SevenNet-0 (machine-learned potential) run on CaY2InN (P4/mmm) (remark: without LO-TO splitting) finished: top zone-centre optical mode = 276 cm⁻¹